Calculated properties

RhCo (P4/mmm), (110) surface, 9.2 Å film | DFT (PBEsol) | total magnetic moment per atom 1.11 Bohr magnetons per atom
Ti4MnRh3 (P4/mmm), (110) surface, 4.2 Å film | DFT (r2SCAN) | surface energy γ 2.15 J m-2
TlRb₅Cl₂Br₄ (No. 8) | PET-OMat-S (machine-learned potential) | ΔE_f -1.79 eV per atom
A15 W | DFT (r2SCAN) | density of electronic states g(E) within roughly 0.4 eV on either side of the Fermi level 0.374 states/eV per atom
MnSrCs₂Br₆ (No. 164), (101̄0) surface plane, 20.0 Å film | DFT (r2SCAN) | largest on-site spin moment 4.620 Bohr magnetons
Ca2CdO3 (Immm) | DFT (r2SCAN) | average electron effective mass 0.36 mₑ
beta-Y₂Si₂O₇ (No. 12), substitutional W impurity at the Si site (W_{Si}), 1 in 6 | DFT (PBEsol) | energy of substitution 5.46 eV
Zn4Ga6AlIn5 (C2/m) | DFT (PBEsol) | density of electronic states g(E) within roughly 0.4 eV on either side of the Fermi level 0.378 states/eV per atom
ZrHfS₂Te₂ (No. 10) | r2SCAN+D3(BJ)-ATM | ΔE_f -1.43 eV per atom
MgScRhPd (F-43m) | r2SCAN+SOC | ΔE_f -0.85 eV per atom
AlAgS₂ (No. 166), (112̄0) surface plane, 12.3 Å film | r2SCAN+D3(BJ) | calculated band-gap energy 2.08 eV; vs experiment: bulk AlAgS2 (chalcopyrite, I-42d): band gap = 3.13 eV
ScMnFe4 (F-43m), neutral Mn vacancy, 24-atom cell | DFT (r2SCAN) | density of electronic states g(E) within roughly 0.4 eV on either side of the Fermi level 0.835 states/eV per atom | spin polarization near E_F -58.33 % | net magnetic moment of the simulation cell (spin only) 48.66 Bohr magnetons | largest on-site spin moment 3.789 Bohr magnetons